Calculated properties

phenacite-type Ge3N4
functional: GLLB-SC
calculated minimum direct band gap: 3.416 eV

H4ScNF4 in I4/mcm, at 6 gigapascals
functional: hybrid DFT (HSE06)
calculated minimum direct band gap: 8.397 eV

Bi2Te2Se, 2D sheet, +1.6% in-plane biaxial strain
functional: PBE0@PBE
calculated minimum direct band gap: 2.182 eV

CdTe, -2% (001) biaxial strain
functional: WC
calculated minimum direct band gap: 0.599 eV
measured: unstrained CdTe (F-43m): band gap 1.56 eV (bulk)

Sn8S3Se3Te2 in Pm, +3% [100] uniaxial strain
functional: DFT-PBE
calculated minimum direct band gap: 0.652 eV

alpha-GeTe in R3m, at 1.5 gigapascals
functional: DFT-PBEsol
calculated minimum direct band gap: 0.359 eV

alpha-HgS
functional: GW (G₀W₀@PBE)
calculated minimum direct band gap: 1.755 eV
measured: band gap 2.0 eV (red form)

marcasite-type FeSe2, +2% (010) biaxial strain
functional: DFT-PBE
calculated minimum direct band gap: 0.777 eV